We ran PBE0-D3(BJ)//ωB97X-D3(BJ) on the gas-phase dissociation Si(CH2SiMe3)(OMe)3 → Si(CH2SiMe3)(OMe)2 + OCH3 (remark: not checked against measurements) and found that its 0 K bond dissociation energy is 4.92 eV.